Simulation summary

## thermal ALD Mo on Mo(321), pulse sequence Mo(C6H6)2 → O2 → H2, doses: 10 Pa for 2 s then 100 Pa for 10 s then 100 Pa for 10 s, with 5 s purges
a mean-field microkinetic model on RPBE//rev-vdW-DF2 (worse than guessing on published processes) results
remark: this model missed its lab check; every site acts as a step edge in the model; the precursor already loosens a ligand as it lands; the model has no sink for the precursor's carbon, so any that stays limits growth; saturation is unsure, as dense layers rebuild the surface; no growth of Mo, with solid Mo4O11 favoured; that may be false, as this functional puts deposition too far uphill; the lack of growth may be false, as a ligand can't leave in the model; a gap in growth may be false, as a full layer can jam in the model
net Mo growth per cycle (400 °C): -0.0079 atoms/nm²

## thermal ALD of Mo3Si on Si-terminated Mo3Si(110) from MoH2Cp2, then SiCl4, then H2, doses: 10 Pa for 2 s then 100 Pa for 10 s then 100 Pa for 10 s, with 5 s purges
a mean-field microkinetic model on r²SCAN+rVV10//rev-vdW-DF2 (worse than guessing on published processes) results
remark: this model missed its lab check; growth from the precursor alone may be false; the model has no sink for the precursor's carbon, so any that stays limits growth; no growth of Mo3Si, with solid SiC favoured; that may be false, as this functional puts deposition too far uphill; not yet steady
net Mo growth per cycle (100 °C): 0.00 atoms/nm²
net Si growth per cycle (100 °C): 0.00 atoms/nm²